DFT results

orthorhombic Ru6Al5Si in Cmmm was studied in DFT-PBEsol, where its enthalpy of formation equals -0.7 eV atom⁻¹.
ZrNiAs in Cmcm was studied in rev-vdW-DF2, where its mean atomic volume equals 17 Å³ per atom.